Computed values

PBE run on ordered MoSeTe0.75S0.25, 2D slab finished: mean NN distance = 2.586 Å, out-of-plane distance between the outermost atoms = 3.760 Å, unit-cell parameter a = 6.638 Å, b-axis length = 12.31 Å, mean interatomic distance between tellurium and its 3 nearest neighbouring atoms = 2.822 Å, mean interatomic distance between sulfur and its 3 nearest neighbouring atoms = 2.544 Å
PBE run on RuTiO4 (P-421m), (100) surface plane, 4.7 Å slab finished: mean NN distance = 1.837 Å, vertical distance between the film's topmost and bottommost nuclei = 4.424 Å, shortest interatomic contact = 1.797 Å
PBE run on FeSi-type RuSi, (001) surface plane, 4.7 Å slab finished: mean NN distance = 2.394 Å, vertical distance between the film's topmost and bottommost nuclei = 3.025 Å, shortest interatomic contact = 2.391 Å
PBE run on ordered Ge0.5SiSn0.5C (Cm), (010) surface plane, 3.5 Å slab finished: mean NN distance = 1.937 Å, vertical distance between the film's topmost and bottommost nuclei = 3.733 Å, shortest interatomic contact = 1.773 Å
PBEsol run on Ta (Pm-3n), (001) surface plane, 5.9 Å slab finished: mean NN distance = 2.602 Å, vertical distance between the film's topmost and bottommost nuclei = 5.068 Å, shortest interatomic contact = 2.534 Å
PBEsol run on SnCuAg2 (Pmn21), (100) surface plane, 4.6 Å slab finished: mean NN distance = 2.735 Å, vertical distance between the film's topmost and bottommost nuclei = 2.478 Å, shortest interatomic contact = 2.711 Å
PBEsol run on HfO2 (P42/nmc) (remark: doubtful) finished: mean NN distance = 2.057 Å, mean interatomic distance between hafnium and its 4 nearest neighbouring atoms = 2.057 Å
PBEsol run on ordered Ta0.5Nb0.5C (R-3m), (11-20) surface plane, 9.4 Å slab finished: mean NN distance = 2.157 Å, vertical distance between the film's topmost and bottommost nuclei = 7.882 Å, shortest interatomic contact = 2.075 Å
PBEsol run on KF, (110) thin film, thickness ≈ 11 Å, Na substituted for the outermost K finished: mean NN distance = 2.443 Å, out-of-plane distance between the outermost atoms = 8.839 Å, nearest-neighbour distance from a substitution site to the rest of the slab = 2.280 Å
PBEsol run on Zr2Si (I4/mcm), (100) surface plane, 9.8 Å slab finished: mean NN distance = 2.710 Å, vertical distance between the film's topmost and bottommost nuclei = 8.328 Å, shortest interatomic contact = 2.631 Å
PBE run on rock-salt MnO (Fm-3m), (001) surface, 11.1 Å film (remark: not the ground state) finished: mean NN distance = 2.221 Å, vertical distance between the film's topmost and bottommost nuclei = 8.988 Å, shortest interatomic contact = 2.217 Å
PBE run on TiPtSiGe (Pmn21), (100) surface, 7.3 Å film finished: mean NN distance = 2.482 Å, vertical distance between the film's topmost and bottommost nuclei = 5.509 Å, shortest interatomic contact = 2.352 Å
rev-vdW-DF2 run on Pb3SO6 (P21/m), 2D slab, 2-layer slab finished: mean NN distance = 1.883 Å, out-of-plane distance between the outermost atoms = 15.85 Å, average interlayer spacing = 7.925 Å
PBEsol run on AlCuRhNi (Pmm2), (110) surface plane, 6.4 Å slab finished: mean NN distance = 2.502 Å, vertical distance between the film's topmost and bottommost nuclei = 4.578 Å, shortest interatomic contact = 2.451 Å
PBE run on MoW2Si6 (Immm), (001) surface plane, 4.8 Å slab finished: mean NN distance = 2.557 Å, vertical distance between the film's topmost and bottommost nuclei = 3.138 Å, shortest interatomic contact = 2.551 Å
PBE run on Sn2GeTe6, 2D slab finished: mean NN distance = 2.902 Å, out-of-plane distance between the outermost atoms = 3.611 Å, unit-cell parameter a = 3.984 Å, b-axis length = 21.08 Å, mean interatomic distance between tellurium and its 3 nearest neighbouring atoms = 2.924 Å